Simulation summary

According to transition-state theory on ωB97M-V//PBE0-D3(BJ) with Lindemann falloff, the gas-phase reaction Co(EtCp)2 → Co + [CH3][CH2][C]1[CH][CH][CH]([CH]2[CH][CH][CH][C]2[CH2][CH3])[CH]1 (remark: this method missed its lab check on main-group rates; the saddle lies below the separated products; spin-contaminated; a ground state's spin is unsure; a bond opens before this saddle, over an unknown barrier; the products need a change of spin) has a log10 of the upper-bound first-order rate constant (s⁻¹) at 300 °C under 100 Pa of N2 of -16.8. At the a collision-limit estimate on ωB97M(2)//PBE0-D3(BJ) with Lindemann falloff level, the gas-phase reaction HCl → Cl + H (remark: not checked against measurements) shows a log10 of the upper-bound first-order rate constant (s⁻¹) at 300 °C under 100 Pa of N2 of -31.8. According to a collision-limit estimate on ωB97M-V//PBE0-D3(BJ) with Lindemann falloff, the gas-phase reaction TaF3 → TaF2 + F (remark: not checked against measurements; a ground state's spin is unsure; the products need a change of spin) has a log10 of the upper-bound first-order rate constant (s⁻¹) at 300 °C under 100 Pa of N2 of -43.4. At the a collision-limit estimate on ωB97M(2)//PBE0-D3(BJ) with Lindemann falloff level, the gas-phase reaction HfCpCl3 → HfCl3 + Cp (remark: not checked against measurements) shows a log10 of the upper-bound first-order rate constant (s⁻¹) at 300 °C under 100 Pa of N2 of -20.3. According to a collision-limit estimate on ωB97M(2)//PBE0-D3(BJ) with Lindemann falloff, the gas-phase reaction Al(N(CH3)2)2(EtCp) → Al(cyclo[C(CH2)CHCHCHCH])(N(CH3)2)2 + CH3 (remark: not checked against measurements) has a log10 of the upper-bound first-order rate constant (s⁻¹) at 300 °C under 100 Pa of N2 of -10.4. According to a collision-limit estimate on ωB97M-V//PBE0-D3(BJ) with Lindemann falloff, the gas-phase reaction Al(hfac)(CH3)2 → Al(CH3)2 + hfac (hfac: hexafluoroacetylacetonate) (remark: not checked against measurements) has a log10 of the upper-bound first-order rate constant (s⁻¹) at 300 °C under 100 Pa of N2 of -32.6. According to a collision-limit estimate on ωB97M-V//PBE0-D3(BJ) with Lindemann falloff, the gas-phase reaction cyclo[C(CH2)CHCHCHCH] → cyclo[C(CH)CHCHCHCH] + H (remark: not checked against measurements) has a log10 of the upper-bound first-order rate constant (s⁻¹) at 300 °C under 100 Pa of N2 of -25.6. According to a collision-limit estimate on ωB97M(2)//PBE0-D3(BJ) with Lindemann falloff, the gas-phase reaction AlH2Cl → AlHCl + H (remark: not checked against measurements) has a log10 of the upper-bound first-order rate constant (s⁻¹) at 300 °C under 100 Pa of N2 of -19.8.